Computed values

According to r²SCAN, an In atom (bonded to 6 O; 3.48 Å from the defect) at an O vacancy holding two H (charge +2; as one H on metal and a hydroxyl; the missing O was bonded to 4 In; nearest metals In at 2.1 Å, In at 2.1 Å, In at 2.4 Å, In at 2.6 Å and In at 3.5 Å) in a-In2O3 (remark: such values missed their lab check, which had only other elements; a learned potential made the glass) has a quadrupole coupling C_Q of ¹¹⁵In of 131 MHz and a field-gradient asymmetry η of 0.64.

According to r²SCAN, an O atom (of a hydroxyl; neighbours Ga at 1.85 Å (which has 4 O), Zn at 1.97 Å (4 O); H at 0.971 Å; 0.97 Å from the defect) at interstitial H (charge +1; as a hydroxyl; nearest metals Ga at 2.4 Å, Zn at 2.6 Å, Ga at 2.7 Å, Zn at 2.9 Å and Ga at 3.1 Å) in amorphous Ga-Zn oxide (Ga:Zn = 1:1) (remark: not checked against measurements; a learned potential made the glass; without the cell's charged background, about 0.2 eV higher per unit of positive charge; with the core hole its sign may differ) has an initial-state O 1s binding-energy shift (relative to its element's mean in the defect-free film) of 0.84 eV and an initial-state O 1s binding-energy shift (relative to the same atom without the defect) of 1.35 eV.

According to r²SCAN with HSE06 band edges, interstitial Mg in GaAl7N8 (Cm) (an ordered alloy) (remark: a lower state may be missing; the carriers may be the host's own; the host's gap may be too narrow) has a transition level above valence band (+2/0) of 4.16 eV and a transition level below conduction band (+2/0) of 1.07 eV.

According to transition-state theory on HSE06-D3(BJ)//r²SCAN+rVV10, the etch step Cl2(g) → Cl (on 1 Al) + Cl (on 1 O) (Cl2 breaking its Cl-Cl bond) on adsorbate-free α-Al2O3(1-102) (1.22 nm² cell) (remark: not checked against measurements; a lower path may exist) has a log10 of the rate of crossing the barrier in s⁻¹ (from the gas at 1 Torr, per free site, 250 °C) of 1.9, a log10 of the rate of crossing the barrier in s⁻¹ (from the gas at 1 Torr, per free site, 600 °C) of 2.1, a log10 of the rate constant of crossing the barrier in s⁻¹ (from the adsorbed state, 25 °C) of 1.2, a log10 of the rate constant of crossing the barrier in s⁻¹ (from the adsorbed state, 250 °C) of 5.9 and a log10 of the rate constant of crossing the barrier in s⁻¹ (from the adsorbed state, 600 °C) of 8.4.

At the r²SCAN+rVV10 level, a free-standing β-Ga2O3 (100) slab (C2/m phase) with 6 cation layers (indexed on a 12.2 × 3.0 × 5.8 Å cell, 2×1 cell, bare, doped with 2 N for O and 1 O vacancy per 35 Å² cell, dopants in the outermost cation layer) (remark: not checked against measurements) shows a mean change on doping in the bond vectors of cation layer 1 (counted from the face near the dopants) of 0.65 Å, a mean change on doping in the bond vectors of cation layer 2 (counted from the face near the dopants) of 0.06 Å, a mean change on doping in the bond vectors of cation layer 3 (counted from the face near the dopants) of 0.01 Å, a mean change on doping in the bond vectors of cation layer 4 (counted from the face near the dopants) of 0.00 Å, a mean change on doping in the bond vectors of cation layer 5 (counted from the face near the dopants) of 0.00 Å and a mean change on doping in the bond vectors of cation layer 6 (counted from the face near the dopants) of 0.00 Å.

According to rev-vdW-DF2, a 6-atom Ir cluster on Si(111), with one CH3 on each top Si atom (lowest form found, unreacted with the surface) (remark: the same calculation in r2SCAN+rVV10 missed its lab check; may include a change of the surface itself; an atom lies within the surface; includes the cost of raising sunken adatoms to the surface; a larger cell may hold a lower, longer shape; rests on an intact structure that is metastable against reacting with the surface) has a binding energy per atom against isolated adatoms (positive if bound) of -1.27 eV.

At the RPBE//rev-vdW-DF2 level, the splitting of AlH(CH3)2* into AlH(CH3)* and CH3* on the aluminum-terminated (110) face of Al3Ta already carrying 5.7 adsorbed iodine atoms per square nanometer (1.4 nm² cell) (remark: an adsorbed state may be short-lived; the layer rearranges into a higher form than its reference, and a lower one may exist; only an estimate, as no saddle converged; further bonds break past the saddle) shows an activation barrier from the adsorbed reactant of 0.62 eV.

At the DD-PBE0 on HSE06 geometries level, the vacancy–niobium complex (V_O–Nb_Zr) in baddeleyite (ZrO2) (charge 0, spin 1/2, on the O site with 4 Zr at a mean 2.21 Å, about C1 symmetry, nucleus: Zr with 7 O at 2.05 to 2.28 Å, 3.41 Å from the atom with the most spin) (remark: not checked against measurements) shows a quadrupole coupling eQVzz/h of ⁹¹Zr of -23.5 MHz.

At the LAK on r²SCAN geometries level, a Ga atom (bonded to 4 O; 2.74 Å from the defect) at interstitial H (charge -1; as H on metal; nearest metals In at 1.8 Å, Zn at 2.1 Å, Ga at 2.7 Å, Zn at 3.1 Å and Ga at 3.5 Å) in amorphous 3:2:1 indium-gallium-zinc oxide (remark: such values missed their lab check; a learned potential made the glass; usually not the lowest form at this charge) shows a quadrupole coupling C_Q of ⁷¹Ga of 19.1 MHz.

According to harmonic transition-state theory on rev-vdW-DF2, N2H4* → NH2NH* + H* on Rh(111) with 2.5 Me-amd per nm² (1.57 nm² cell, Me-amd: N,N'-dimethylacetamidinate) (remark: this method missed its lab check on clean surfaces' barriers; any barrier to entering the layer is left out) has a log10 of the reaction probability per collision from the gas (300 °C, if the layer doesn't block it) of 0.0.

According to r²SCAN+rVV10, the reaction O-AlMeCl* + H2O + H2O → O-AlCl(OH)* + CH4 + H2O (co-reactant's ligand exchange; following O-H* + AlMe2Cl → O-AlMeCl* + CH4; the grafted Al is bonded to one O and one OH of the surface) on α-cristobalite SiO2(101) with single silanols (one OH per surface Si) at 4.9 per nm² (1.63 nm² cell) (remark: this method missed its lab check on barriers; the path ends above the lowest product, and the step's own rise may be far lower) has an overall barrier (largest rise from any state to a later one, desorption included) of 1.75 eV.

According to HISS, the vacancy–phosphorus complex (V_C–P_C) in 4H-SiC (on the hexagonal site of C and the hexagonal site of C, net spin 1 μB at charge 0 and 0 μB at charge -1) (remark: one charge is never the lowest (negative U); such values missed their lab check) has a relaxation energy (charge 0, from the geometry of charge -1) of 0.72 eV, a Huang Rhys factor (charge 0, from the geometry of charge -1) of 23, an effective phonon energy (charge 0, along the 0/-1 configuration coordinate) of 29 meV, a relaxation energy (charge -1, from the geometry of charge 0) of 0.82 eV, a Huang Rhys factor (charge -1, from the geometry of charge 0) of 22 and an effective phonon energy (charge -1, along the 0/-1 configuration coordinate) of 34 meV.

At the r²SCAN level, the 11 non-hydroxyl O atoms (those within 4 Å of the defect) at interstitial H (charge -1; as a hydroxyl; nearest metals Ga at 2.3 Å, Zn at 2.5 Å, Ga at 2.7 Å, Zn at 2.8 Å and Ga at 2.9 Å) in amorphous Ga-Zn mixed oxide with a molar Ga-to-Zn ratio of 2:1 (remark: not checked against measurements; a learned potential made the glass; metals trap two of the electrons; without the cell's charged background, about 0.2 eV higher per unit of positive charge) shows a mean initial-state O 1s binding-energy shift (relative to the same atoms without the defect) of 0.00 eV.

At the r²SCAN level, an In atom (with a share of the trapped electrons; neighbours O at 2.18, 2.22 and 2.24 Å; H at 2.45 Å; nearest metal Zn at 2.98 Å; 1.72 Å from the defect) at an O vacancy holding one H (charge -1; as H on metal; the missing O was bonded to 2 In and 1 Zn; nearest metals In at 1.7 Å, Zn at 1.8 Å, In at 2.6 Å, Zn at 2.8 Å and In at 3.0 Å) in amorphous In-Zn oxide (In:Zn = 1:5) (remark: not checked against measurements; a learned potential made the glass; it may ionize in a larger cell; metals trap two of the electrons, and in HSE06 such forms are almost never as stable as charge +1; without the cell's charged background, about 0.2 eV higher per unit of positive charge; with the core hole its sign may differ) shows an initial-state In 1s binding-energy shift (relative to its element's mean in the defect-free film) of 0.20 eV and an initial-state In 1s binding-energy shift (relative to the same atom without the defect) of 0.20 eV.

At the r²SCAN ΔSCF on r²SCAN+rVV10 geometries level, a P atom (bonded to 3 H, and to Al of the surface) of intact adsorbed PH3 on AlN(0001), with three F for every four top Al atoms (coverage 1.00 per nm²) (remark: its lab check passed, but had no case like this; the slab has an unscreened polarization field; the slab's own field lowers the top's lines by roughly 0.55 eV against the substrate's; a bond of the surface opens) shows a core-level P 2p3/2 binding energy (from the vacuum level of the adsorbate-free surface, calibrated to one measured line) of 137.23 eV.

According to r²SCAN+rVV10 on rescaled rev-vdW-DF2 geometries, phosphorus outdiffusion at the palladium (111) surface (1.7 P atoms/nm², from its most stable site 2.15 to 4.3 Å deep to that up to 2.15 Å deep) (remark: not checked against measurements) has an overall barrier (without zero-point energy) of 2.40 eV.

At the LAK level, Ge4 La3 Rh4 (Immm) (r2SCAN structure, axes a < b < c) shows a mean Fermi velocity of 3.88 ×10⁵ m/s.

At the transition-state theory on rev-vdW-DF2//r²SCAN+rVV10 level, the reaction N-TaCl4* + N2H4 → N-TaCl3(NHNH2)* + HCl (co-reactant's ligand exchange; following N-H* + TaCl5 → N-TaCl4* + HCl; the grafted Ta is bonded to one N of the surface; one surface proton has also moved) on β-Si3N4(0001) functionalized with 6.0 NH2 and 6.0 NH per square nanometer (1.50 nm² cell) (remark: r2SCAN+rVV10 missed its lab check on barriers; a higher saddle may lie on the way; other bonds change too; the products lie above the transition state) shows a log10 of the rate of crossing the barrier in s⁻¹ (from the gas at 1 Torr, per free site, 200 °C) of -2.9, a log10 of the rate of crossing the barrier in s⁻¹ (from the gas at 1 Torr, per free site, 300 °C) of -2.3, a log10 of the rate of crossing the barrier in s⁻¹ (from the gas at 1 Torr, per free site, 400 °C) of -1.9, a log10 of the rate constant of crossing the barrier in s⁻¹ (from the adsorbed state, 100 °C) of -3.8, a log10 of the rate constant of crossing the barrier in s⁻¹ (from the adsorbed state, 200 °C) of -0.6 and a log10 of the rate constant of crossing the barrier in s⁻¹ (from the adsorbed state, 300 °C) of 1.4.

At the B3LYP-D4/C-PCM level, the second intermediate in the aqueous cleavage of the Ge-Ge bond of Ge(GeH3)(OH)2-GeH3 (a cluster model of germanium) by OH⁻ (2 further explicit waters, etchant at 1 mol/L, associative path; at this point: with the bond broken and a new group on the center) shows a Ge-Ge distance (bond to the leaving group) of 4.116 Å.

At the r²SCAN level, an In atom (with a share of the trapped electrons; neighbours O at 2.19, 2.22, 2.26 and 2.27 Å; nearest metal In at 2.85 Å; 2.15 Å from the defect) at an O vacancy (charge 0; the missing O was bonded to 3 In and 1 Zn; nearest metals In at 2.0 Å, In at 2.1 Å, In at 2.5 Å, Zn at 2.8 Å and In at 3.0 Å) in amorphous In-Zn oxide (In:Zn = 2:1) (remark: not checked against measurements; a learned potential made the glass; it may ionize in a larger cell; with the core hole its sign may differ) shows an initial-state In 1s binding-energy shift (relative to its element's mean in the defect-free film) of 0.60 eV and an initial-state In 1s binding-energy shift (relative to the same atom without the defect) of 0.24 eV.

At the r²SCAN ΔSCF on r²SCAN+rVV10 geometries level, a C atom (bonded to H and 2 C) of intact adsorbed 2,2,6,6-tetramethyl-3,5-heptanedione (enol) on Ru(0001), with a quarter layer of O in hcp hollows (2×2) (coverage 0.57 per nm²) (remark: not checked against measurements) shows a core-level C 1s binding-energy shift (relative to C bonded to H and 2 C in gaseous Hthd, after adding the adsorbate-free surface's work function) of -0.35 eV, an initial-state part of the C 1s shift (relative to C bonded to H and 2 C in gaseous Hthd, after adding the adsorbate-free surface's work function) of 1.55 eV and a final-state (screening) part of the C 1s shift (relative to C bonded to H and 2 C in gaseous Hthd, after adding the adsorbate-free surface's work function) of -1.90 eV.

According to PBE0-D3(BJ)/SMD//B3LYP-D4 with no outer waters, the aqueous complexation of [VO(H2O)5]²⁺ by C6H5O7³⁻ yielding [VO(C6H5O7)(H2O)2]⁻ plus 3 H2O (ligand, in any protonation state: citrate) (remark: the same calculation in ωB97M-V/SMD missed its lab check; the method's mean absolute error on like measurements is 10.0 log units) has a log10 of the binding constant at 25 °C of 32.1.

At the LAK on r²SCAN geometries level, a Ga atom (bonded to 4 O; 2.95 Å from the defect) at an O vacancy (charge +2; the missing O was bonded to 1 Ga and 3 Zn; nearest metals Ga at 1.8 Å, Zn at 2.0 Å, Zn at 2.3 Å, Zn at 2.5 Å and Ga at 2.9 Å) in amorphous 1:1:4 indium-gallium-zinc oxide (remark: such values missed their lab check; a learned potential made the glass) shows a quadrupole coupling C_Q of ⁷¹Ga of 22.7 MHz.

According to PBEsol on rescaled r²SCAN geometries, interstitial chlorine diffusion in Mo1 N1 (Pnma) (at rest Cl takes a site of N and pushes that atom out) (remark: not checked against measurements; the small cell strains the interstitial, raising its energy; the small cell strains the saddle, raising its energy; an unconverged hop may be higher; a lower path may have been missed) has a migration barrier for diffusion in three dimensions (without zero-point energy) of 5.31 eV and a migration barrier for diffusion in three dimensions (with zero-point energy from r2SCAN) of 5.30 eV.

According to PBEsol ΔSCF on HSE06 geometries, a Hf atom (bonded to 6 O at 1.95 to 2.75 Å; 0.3 Å into the amorphous SiO2 from the SiO2/HfO2 interface nearest the channel's upper face) in a stack of La-doped HfO2/SiO2/Si(001) (remark: atoms' shifts narrowly missed their lab check; one small model of the interface; a final state kept from drawing electrons into an empty level; the frozen core made Hf's shifts 21% too large in test molecules; includes this model's interface dipole) has a core-level Hf 4f binding-energy shift (relative to the mean line inside the amorphous HfO2) of 0.41 eV, an initial-state part of the Hf 4f shift (relative to the mean line inside the amorphous HfO2) of 0.18 eV and a final-state (screening) part of the Hf 4f shift (relative to the mean line inside the amorphous HfO2) of 0.23 eV.

According to DD-PBE0 on HSE06 geometries, technetium incorporated on the tin sublattice in tetragonal rutile SnO2 (charge +2, spin 1/2, about D2h symmetry, nucleus: Sn with 6 O at 2.04 to 2.17 Å, 3.76 Å from the atom with the most spin, mean of 4 alike) (remark: the isotropic part lacks core polarization) has an isotropic ¹¹⁹Sn hyperfine coupling a of -56.8 MHz and an axial ¹¹⁹Sn hyperfine coupling b (A∥ = a + 2b) of -4.50 MHz.

At the r²SCAN level, Al1 As1 (F-43m) (in biaxial tension in (111), equal strains in the plane, free along its normal) shows a distance between the Al-As neighbours that the load stretches most (at 22% biaxial strain) of 2.891 Å, a distance between the Al-As neighbours that the load stretches most (at 24% biaxial strain) of 2.935 Å and a distance between the Al-As neighbours that the load stretches most (at 26% biaxial strain) of 2.978 Å.

At the RPBE + harmonic transition-state theory on rescaled rev-vdW-DF2 geometries and vibrations level, N migration toward the interior of TiSi at its Si/Ti-terminated (210) facet (axes b < c < a, 1.0 N atoms/nm², from its most stable site up to 2.15 Å deep to that 2.15 to 4.3 Å deep) (remark: not checked against measurements) shows a log10 of the rate constant in s⁻¹ (200 °C) of -1.6, a log10 of the rate constant in s⁻¹ (300 °C) of 1.0 and a log10 of the rate constant in s⁻¹ (400 °C) of 2.8.

At the r²SCAN+rVV10 level, Si at the coincidence interface of Mo(110) with two sheets of graphene (one solute atom per 1.12 nm², matched at 16:22 surface cells, rotated by 6.2°, graphene strained by -0.1% and -2.6%) (remark: not checked against measurements; an idealized interface, with no sites tried inside the graphene) shows a segregation energy from a substitutional site in bulk Mo (negative if bound) (most stable site) of -1.11 eV.

According to r²SCAN, Ru1 Si1 (Pm-3m) (in shear on (112) along [-1-11], other stresses relaxed) (remark: past the first instability in r2SCAN) has a distance between the Ru-Ru neighbours that the load stretches most (at 17.5% shear strain) of 3.165 Å, a distance between the Ru-Ru neighbours that the load stretches most (at 21% shear strain) of 3.229 Å, a distance between the Ru-Ru neighbours that the load stretches most (at 24.5% shear strain) of 3.294 Å and a distance between the Ru-Ru neighbours that the load stretches most (at 28% shear strain) of 3.361 Å.

At the PBE0-D3(BJ)//ωB97X-D3(BJ) level, gaseous Ni(OH)(dmamp) (name: (1-dimethylamino-2-methyl-2-propoxo)(hydroxo)nickel) (remark: the singlet is spin-contaminated, so the true gap is probably about twice this) shows an electronic energy of the singlet relative to the triplet of 0.49 eV.

At the HSE06-D3(BJ)//r²SCAN+rVV10 level, the reaction O-H* + AlHMe2 → O-AlMe2* + H2 (first ligand exchange) on hydroxylated monoclinic HfO2(-111), with 2.3 terminal OH and 2.3 bridging OH per nm² (1.31 nm² cell) (remark: r2SCAN+rVV10 missed its lab check on barriers) shows an activation barrier (from the adsorbed state) of 0.97 eV, a transition-state energy (relative to the separated reactants) of -1.85 eV and a reverse barrier (from the adsorbed products) of 1.35 eV.